Simulation summary

HSE06 run on a Si dangling bond (backed by three C) near the interface of SiO2 on 4H-SiC(11-20), 0.8 Å into the 4H-SiC from interface 2, total charge 0, reaction: Si-H → bare Si + H in a nearby bond (remark: one path at one site in one model; the bonds that change differ from those named; an end point may not be fully relaxed; a higher saddle may be missing; more than one step, with one saddle converged; this method missed its lab check) finished: barrier for the forward reaction = 4.17 eV